Calculated properties

crystal; space group; method; remark; ΔE_mix vs. I4/mmm Cs3H2F and I4/mmm Na3H2F [meV per atom]
Cs3Na3H4F2; Amm2; LDA; doubtful: the cell and its end members may not have kept one structure; 133.3